Formula; Symmetry; System; Theory; me* [m_e]
Sn3ZnO4; Amm2; -; PBE+D3; 0.40
Y₂TaNbO₈; P2; -; PBE; 3.69
As₂Se₃ (arsenic triselenide); P2₁/c; nanosheet, 1 layer; PBE+D3(BJ); 0.94
Cd₂Hg₂ZnS₅; Imm2; -; PBEsol; 0.06